We ran DFT-PBEsol on Mn_Fe in Fe2AlB2 MAB phase (1 in 10) and found that its lattice constant a is 2.889 Å, its lattice constant b is 10.99 Å, its lattice constant c is 2.798 Å, its mean distance from the doped site to its 6 nearest neighbours is 2.118 Å and its change in volume per atom is 0.079 %. When YAgW2O8 (#12) is calculated with DFT-HSE06, the lattice constant a is 9.929 Å, the lattice constant b is 10.73 Å and the lattice constant c is 7.247 Å. When Co_Cu in CuBS2 (#122) (1 in 8) is calculated with DFT-r2SCAN, the lattice constant a is 4.986 Å, the lattice constant c is 9.025 Å, the mean distance from the doped site to its 4 nearest neighbours is 2.232 Å and the change in volume per atom is -0.275 %. We ran DFT-r2SCAN on ordered Hf0.75Ti0.25N (#123) and found that its lattice constant a is 3.163 Å and its lattice constant c is 8.928 Å. When Sr4Zn (Pm-3m) is calculated with DFT-r2SCAN, the lattice constant a is 6.306 Å. When Ru2PtGa4 (#139) is calculated with DFT-r2SCAN, the lattice constant a is 5.943 Å and the lattice constant c is 6.029 Å. When YSc7 (#225) is calculated with DFT-r2SCAN, the lattice constant a is 9.406 Å. We ran DFT-r2SCAN on BaAgAuSnSe4 (C2) and found that its lattice constant a is 10.26 Å, its lattice constant b is 8.515 Å and its lattice constant c is 7.022 Å. We ran DFT-r2SCAN on Hf4FeSi (#124) and found that its lattice constant a is 6.368 Å, its lattice constant c is 5.487 Å, its density is 11.91 g/cm³, its mean distance to the nearest neighbour is 2.659 Å and its shortest distance between two atoms is 2.642 Å. We ran DFT-r2SCAN on ordered K0.5Na0.5AlSi (#99) and found that its lattice constant a is 4.171 Å and its lattice constant c is 8.038 Å. We ran r2SCAN+rVV10 on In_Te (3-fold site) in GeAs2Te4 (#166) (1 in 16) and found that its lattice constant a is 4.093 Å, its lattice constant c is 39.59 Å, its mean distance from the doped site to its 3 nearest neighbours is 2.771 Å and its change in volume per atom is -1.810 %. We ran DFT-r2SCAN on Si_N (site 2 of 3) in Al4N3P (#6) (1 in 12) and found that its lattice constant a is 5.465 Å, its lattice constant b is 3.339 Å, its lattice constant c is 5.723 Å, its mean distance from the doped site to its 4 nearest neighbours is 2.312 Å and its change in volume per atom is 4.890 %.